Calculated properties

orthorhombic Ba2LaInSe5 (Cmc2_1, orthorhombic); r2SCAN+rVV10 and r2SCAN; hole Frohlich coupling: 2.24; hole polaron binding: 48 meV; hole polaron mass: 1.5 m_e
tetragonal La2Ni3PtGa4 (P-4m2, tetragonal); DFT (r2SCAN); field gradient Vzz (Pt): 6.09 ×10²¹ V/m²; field gradient's asymmetry (Pt): 0.00
triclinic Co(CO3)(O2) (P1, triclinic); hybrid DFT (HSE06); calculated least direct gap: 3.16 eV
tetragonal Fe2MnGa (I4/mmm, tetragonal); r2SCAN + spin-orbit coupling; orbital moments (spins along c, Fe): 0.053 μB; orbital moments (spins along c, Mn): 0.011 μB; orbital moments (spins along a, Fe): 0.053 μB; orbital moments (spins along a, Mn): 0.013 μB
triclinic C14H24AuKN2O6S2 (P-1, triclinic); r2SCAN+rVV10; field gradient Vzz (Au): -54.1 ×10²¹ V/m²; field gradient's asymmetry (Au): 0.37
monoclinic V4CrGa (C2/m, monoclinic); r2SCAN + spin-orbit coupling; orbital moments (spins along [1 0 −3], Cr): -0.010 μB; orbital moments (spins along b, Cr): -0.013 μB
monoclinic HoBiI6 (C2, monoclinic); hybrid DFT (HSE06) (remark: 4f levels left out); calculated band gap with spin-orbit coupling: 2.44 eV; calculated least direct gap with spin-orbit coupling: 2.59 eV
monoclinic Ca3NiAu (C2/m, monoclinic), 197Au Mössbauer spectrum; DFT (r2SCAN); quadrupole splitting (Au): -1.50 mm/s; field gradient Vzz (Au): -13.7 ×10²¹ V/m²; field gradient's asymmetry (Au): 0.45
monoclinic Na6Ge2S7 (C2/c, monoclinic), electrons; HSE06 + spin-orbit coupling; highest power factor over relaxation time (900 K): 7.9 ×10¹⁰ W/(m K² s)
triclinic MnTiV2O6 (P1, triclinic); r2SCAN + spin-orbit coupling; magnetic anisotropy constant: 0.048 MJ/m³; magnetic anisotropy energy: 0.010 meV per magnetic atom
tetragonal K2OsO2Cl4 (I4/mmm, tetragonal), 189Os Mössbauer spectrum; DFT (r2SCAN); quadrupole coupling (Os): -50.53 mm/s; field gradient Vzz (Os): -70.9 ×10²¹ V/m²; field gradient's asymmetry (Os): 0.00
monoclinic HgIn2I8 (C2/m, monoclinic); r2SCAN+rVV10; field gradient Vzz (Hg): 11.2 ×10²¹ V/m²; field gradient's asymmetry (Hg): 0.00; quadrupole coupling size (Hg): 105 MHz; highest NQR line (Hg): 52.4 MHz
trigonal SrZrWO6 (P-31c, trigonal); DFT (r2SCAN); hole polaron mass: 15 m_e
tetragonal scheelite BiVO4, vanadium self-interstitial, growth conditions giving the lowest defect formation energy; r2SCAN with HSE06 band edges; formation energy with Fermi level at valence band top (charge +1): -0.20 eV
orthorhombic ThCr2B6 (Immm, orthorhombic), holes; HSE06 + spin-orbit coupling; Seebeck coefficient at 600 K (doping 1e+18 per cm³): 10 μV/K; Seebeck coefficient at 600 K (doping 1e+19 per cm³): 10 μV/K; Seebeck coefficient at 600 K (doping 1e+20 per cm³): 10 μV/K; Seebeck coefficient at 600 K (doping 1e+21 per cm³): 9 μV/K
cubic ZrW2O8 (P2_13, cubic), niobium dopant on a zirconium site; r2SCAN with HSE06 band edges; zero phonon line (hole capture at charge 0): 3.89 eV
monoclinic Na4P2S6 (C2/m, monoclinic); DFT (r2SCAN); hole polaron mass: 5.2 m_e
trigonal CsNaBiF6 (P-31c, trigonal); DFT (r2SCAN); electron mass (in the ab plane): 13 m_e
cubic Cs3Eu4Cl12 (Im-3, cubic); r2SCAN+U; Curie temperature: 3.1 K; mean field temperature: 4.0 K; Curie Weiss temperature: 4.0 K; spin wave stiffness: 2.1 meV Å²; exchange stiffness: 0.03 pJ/m
triclinic AgFeO4 (P-1, triclinic); r2SCAN+U; energy above hull: 170 meV/atom; density: 5.29 g/cm³
tetragonal BaIrAgGe (P4/nmm, tetragonal); DFT (r2SCAN); field gradient Vzz (Ir): 17.3 ×10²¹ V/m²; field gradient's asymmetry (Ir): 0.00
tetragonal Nb2AuAl (I4/mmm, tetragonal); DFT (r2SCAN); field gradient Vzz (Au): -23.2 ×10²¹ V/m²; field gradient's asymmetry (Au): 0.00
orthorhombic CaCuP2 (Cmcm, orthorhombic); DFT (r2SCAN); daylight through a 10 nm film: 44 %
Pnma Ca2Si(001) on top of P4_2/nmc HfO2(001); r2SCAN+rVV10 with HSE06 band edges; valence offset (film less substrate): 5.11 eV; conduction offset (film less substrate): -0.52 eV
Be2Ge2As3P (C2); DFT (r2SCAN); rms displacement at 298 K (As, a): 0.075 Å; rms displacement at 298 K (As, b): 0.076 Å; rms displacement at 298 K (As, c): 0.076 Å; rms displacement at 298 K (P, a): 0.076 Å; rms displacement at 298 K (P, b): 0.076 Å; rms displacement at 298 K (P, c): 0.076 Å
Sr3Sc2IrO9 (P-3m1), 193Ir Mössbauer spectrum; DFT (r2SCAN); quadrupole splitting (Ir): 0.13 mm/s; field gradient Vzz (Ir): 0.79 ×10²¹ V/m²; field gradient's asymmetry (Ir): 0.76
KNaAl2O(AsO4)2 (Pnma), at 300 K; DFT (r2SCAN); median free path (heat carriers): 1.1 nm
I4_1/amd Mg2NF(001) on top of C2/m BiS2(10-1); r2SCAN+rVV10 with HSE06 band edges (remark: this method missed its lab check); conduction offset (film less substrate): 2.68 eV
DyIrGe (Pnma), 193Ir Mössbauer spectrum; DFT (r2SCAN); quadrupole splitting (Ir): 2.42 mm/s; field gradient Vzz (Ir): 14.0 ×10²¹ V/m²; field gradient's asymmetry (Ir): 0.89
cubic SrTiO3 (Pm-3m), Ti on Sr's site, in the growth that favours it most; r2SCAN with HSE06 band edges (remark: further charges may be stable; The perfect crystal gains by a distortion that a defect or a carrier set off in another calculation, so it is probably unstable at 0 K, and these numbers are for the undistorted form); formation energy with Fermi level in mid gap: -1.30 eV
orthorhombic Mg3IrBi (Pmma, orthorhombic), 193Ir Mössbauer spectrum; DFT (r2SCAN); quadrupole splitting (Ir): -4.09 mm/s; field gradient Vzz (Ir): -25.8 ×10²¹ V/m²; field gradient's asymmetry (Ir): 0.40
junction between In0.625Ga0.375P0.875Sb0.125 and ZnSe1−xTex (x = 0.25) on ZnSe0.75Te0.25(110); HSE06 + spin-orbit coupling (remark: this method failed a lab check: barrier for electrons); electron barrier from the first layer into the second: 0.171 eV